First-principles data

MoSSe, 2D sheet
functional: DFT (PBE)
remark: doubtful
ionization energy: 6.0 eV

Bi2CdS6Sn, 2D sheet
functional: DFT (PBEsol)
remark: doubtful
ionization energy: 6.3 eV

BiGaGeSe4, 2D sheet, with the lattice vectors of GeBiSbSe4
functional: HSE06@PBE
ionization energy: 5.9 eV

MoS6TiW, 2D sheet
functional: PW91
ionization energy: 6.2 eV